Calculated properties

ruthenium monosilicide (space group Pm-3m), Zn in solid solution, Δμ_i ≤ 0 and vacancy E_f ≥ 0 as the only bounds on the rich limits, no limits from other compounds
functional: RPBE on r2SCAN geometries
remark: the same calculation in r2SCAN missed its lab check; may not be converged with the cell's size; this route is in doubt
activation energy for Si-vacancy-mediated diffusion at equilibrium under Ru-rich conditions, referenced to the most stable site: 1.95 eV
equilibrium activation energy for diffusion by the Si vacancy mechanism, relative to its most stable site (Si-rich limit): 2.42 eV

TaSi2 (space group P6222), dissolved La, rich limits set by the pure elements or spontaneous vacancies, ignoring other compounds
functional: PBEsol on r2SCAN geometries
remark: the same calculation in r2SCAN missed its lab check
activation energy for Si-vacancy-mediated diffusion at equilibrium under Ta-rich conditions, referenced to the most stable site: 1.70 eV
equilibrium activation energy for diffusion by the Si vacancy mechanism, relative to its most stable site (Si-rich limit): 5.20 eV

IrSi (space group Pnma), dissolved Al, rich limits set by the pure elements or spontaneous vacancies, ignoring other compounds
functional: PBEsol on r2SCAN geometries
remark: the same calculation in r2SCAN missed its lab check
activation energy for Si-vacancy-mediated diffusion at equilibrium under Ir-rich conditions, referenced to the most stable site: 3.24 eV
equilibrium activation energy for diffusion by the Si vacancy mechanism, relative to its most stable site (Si-rich limit): 5.95 eV